Simulation summary

GeSb2S2Te2 (space group R3m), +3.6% shear strain between [11-20] and [0001] / r2SCAN+rVV10 / ΔE vs. the undeformed cell 2.318 meV atom⁻¹ / shearing stress (τ) 0.727 GPa
Nb2O5 (space group C2/m), +1% uniaxial strain along [001] / GGA-PBEsol / ΔE vs. the undeformed cell 0.051 meV atom⁻¹ / applied uniaxial stress (σ > 0 for tension) 0.091 GPa
rhombohedral Ga4BAs5 (space group R3m, rhombohedral), uniaxially strained by +1% along [11-20], zero transverse strain / GGA-PBEsol / ΔE vs. the undeformed cell 0.835 meV atom⁻¹ / applied uniaxial stress (σ > 0 for tension) 1.293 GPa
Ruddlesden-Popper Sr2TiO4, (110) plane strained biaxially by +1.5%, remaining dimensions unchanged / GGA-PBEsol / ΔE vs. the undeformed cell 5.516 meV atom⁻¹ / average in-plane stress (tensile positive) 4.538 GPa
monoclinic SrCaGe2Se4 (space group P2/m, monoclinic), (001) plane strained biaxially by +2.4%, remaining dimensions unchanged / r2SCAN+rVV10 / ΔE vs. the undeformed cell 10.76 meV atom⁻¹ / average in-plane stress (tensile positive) 2.699 GPa
orthorhombic CdBe4S2Se3 (space group Imm2, orthorhombic), -3% uniaxial deformation along [010] / PET-OMat-S (machine-learned potential) / ΔE vs. the undeformed cell 6.194 meV atom⁻¹ / applied uniaxial stress (σ > 0 for tension) -3.716 GPa
orthorhombic Cd3STe2 (space group Imm2, orthorhombic), -2% isotropic strain within the (001) plane / AM05 / ΔE vs. the undeformed cell 3.292 meV atom⁻¹ / average in-plane stress (tensile positive) -0.894 GPa
orthorhombic GaAl3PAs3 (space group Amm2, orthorhombic), -1.5% isotropic strain within the (001) plane / GFN1-xTB (tight binding) / ΔE vs. the undeformed cell 2.798 meV atom⁻¹ / average in-plane stress (tensile positive) -1.396 GPa